DFT results

Crystal; Space group; Method; HSE06 band gap pressure coefficient [meV per GPa]; HSE06 band gap volume deformation potential [eV]
Cs4SrCdSe4; I222; HSE06, on r2SCAN+rVV10's cells; 161; -3.05
Cs5S2Cl; P2_1/c; HSE06, on r2SCAN+rVV10's cells; 224; -2.69
Cs5(N3)Se2; I4/mcm; HSE06, on r2SCAN's cells; -91; 0.65
Cs4CaCdSe4; Pban; HSE06, on r2SCAN+rVV10's cells; 155; -3.16
Rb5S2Cl; P2_12_12_1; HSE06, on r2SCAN+rVV10's cells; 176; -2.68
TlBiF6; R-3; HSE06, on r2SCAN's cells; -267; 5.29
Sr3CaSiI4; C2/m; HSE06, on r2SCAN+rVV10's cells; -173; 3.29
Ba2ScGaTe5; Cmc21; HSE06, on r2SCAN+rVV10's cells; -57; 1.88